DFT-HSE06 predicts that aluminium iodate (space group P6<sub>3</sub>, hexagonal) has a computed least direct gap of 5.04 eV and a computed band gap with spin-orbit coupling of 4.85 eV.
DFT-HSE06 gives O7 Rb6 Si2 (space group P2<sub>1</sub>/c, monoclinic) a computed least direct gap of 4.84 eV.